Computed values

DFT (r2SCAN) predicts that Ac5RuS4 (space group I4/m) has a theoretical band gap Eg of 0.00 eV. DFT (r2SCAN) gives LiLa3MgO6 (space group R-3c) a theoretical band gap Eg of 4.25 eV.